Computed values

15R-SiC (R3m), niobium-for-silicon substitution (site 2 of 5), 1 of 20 replaced / PBEsol+DMFT / long-time d-shell moment in the paramagnet (maximum over sites) 0.525 μB / largest instantaneous d-electron local moment 1.685 μB
MnFe2Al (I4/mmm) / PBEsol+DMFT / long-time d-shell moment in the paramagnet (maximum over sites) 2.336 μB / largest instantaneous d-electron local moment 2.793 μB